Computed values

crystal, symmetry, theory, in-plane (ab) electron effective mass [mₑ], electron mass parallel to the c-axis [mₑ]
NH4NaS, "R-3m, no. 166", r2SCAN+rVV10, 0.36, 0.39